Calculated properties

r2SCAN meta-GGA predicts that SrCoPdGa in Pmm2 (1 + 1 superlattice) has a net moment of 0.33 μB/atom.
DFT (PBEsol) gives Sc6Ru4FeCo in Pmmm, orthorhombic (m/n superlattice, m = 1, n = 1) a net moment of 0.14 μB/atom.
HSE06 hybrid DFT predicts that Mn2FeGe3 in Cmmm, orthorhombic has a net moment of 1.27 μB/atom.
HSE06 hybrid DFT predicts that MgMnMo2O8 in P2, monoclinic (m/n superlattice, m = 1, n = 1) has a net moment of 0.42 μB/atom.